[PET-OMat-S (machine-learned potential)] Rb2CdPb (Cmcm): bulk modulus B0 = 10 GPa
[GGA-PBEsol] Mg₃Ag₄Al (I4/mmm, #139): bulk modulus B0 = 82 GPa
[PET-MAD-S 1.6+D3(BJ) (machine-learned potential)] Po₃Bi₂ (R3̄m, #166): bulk modulus B0 = 39 GPa
[r²SCAN] LiLaAu₂Zn₂ (C2/m, #12): bulk modulus B0 = 79 GPa
[SevenNet-0 (machine-learned potential)] CaScTiPt2 (I-4m2): bulk modulus B0 = 90 GPa
[PET-OMAD-S (machine-learned potential)] TaNb5W (Cm): bulk modulus B0 = 166 GPa
[GGA-PBEsol] Sc₃Ru₂Co (Cmmm, #65): bulk modulus B0 = 148 GPa
[GGA-PBEsol] RhCoNiAl3 (P4mm): bulk modulus B0 = 190 GPa
[GGA-PBEsol] Ba₂SrCl₆ (P6̄2m, #189): bulk modulus B0 = 40 GPa
[GGA-PBEsol] Ti₃Ru₃Ir₂PtSn₃ (Imm2, #44): bulk modulus B0 = 224 GPa
[GGA-PBEsol] Sc3Ir2Co (P-3m1): bulk modulus B0 = 163 GPa
[GGA-PBEsol] RuPtNiAl₃ (P4mm, #99): bulk modulus B0 = 198 GPa
[PET-OMAD-S (machine-learned potential)] WRh₂Cu (I4/mmm, #139): bulk modulus B0 = 266 GPa
[SevenNet-l3i5 (machine-learned potential)] MgZr3Ti2 (P4/mmm): bulk modulus B0 = 89 GPa
[Stillinger-Weber (force field)] Zn₆Hg₂S₆TeSe (Imm2, #44): bulk modulus B0 = 76 GPa
[PET-MAD-S 1.6 (machine-learned potential)] Ta₃Nb₃B₈ (P1̄, #2): bulk modulus B0 = 229 GPa